Formula; Symmetry; System; Method; Remark; Result
Cu₃Te₂; P4mm; -; HSE06 hybrid DFT; -; density of states within about 0.2 eV of the Fermi level 0.311 states/eV per atom
CuGdO₂; R3̄m; -; optB88-vdW+U; -; largest spin moment on one atom 6.831 μB
InNbO₄ (indium niobate); F4̄3m; -; mBEEF; -; calculated smallest direct gap 4.841 eV
HfNb2V3N6; P312; -; DFT (PBEsol); -; volume 9.8 Å³/atom
MgCdC2N4; R-3m; 1 + 1 superlattice; r2SCAN meta-GGA; -; "mean lattice thermal conductivity at 300 K 7.184 W/(m K); lattice thermal conductivity across the c axis at 300 K 7.294 W/(m K); mean lattice thermal conductivity at 300 K with a single isotope of each element 7.267 W/(m K)"
NbV₄; R3̄m; at p = 12 GPa; DFT (PBEsol); without LO-TO splitting; highest zone-center phonon 260 cm-1
ordered Ca₂Sn₀.₅Ge₀.₅P₂; Cm; -; r2SCAN meta-GGA; -; calculated band gap 0.41 eV
BaCdSe₂; P6₃/mmc; -; HSE12+SOC; -; electron effective mass 0.18 m_e